gallium nitride, Be-on-Ga substitution (Be_Ga), charge 0, spin 1/2, about C3v symmetry, nucleus: Ga with 4 N at 1.94 to 1.95 Å, 4.37 Å from the atom with the most spin, mean of 6 alike
functional: DD-PBE0 on HSE06 geometries
⁶⁹Ga nuclear quadrupole coupling eQV_zz/h: 2.00 MHz
local spin population from Voronoi analysis: 0.001 electrons